TaMnFeGa [F-43m] was studied in DFT-r2SCAN, where its site moments (Ta) equals -0.58 μB, its site moments (Mn) equals 3.33 μB and its site moments (Fe) equals 2.57 μB.
Within r2SCAN + SOC, Pb6(BAs4O16)(AsO4) [P-4] is found to have a valence spin splitting of 4 meV and a conduction spin splitting of 6 meV.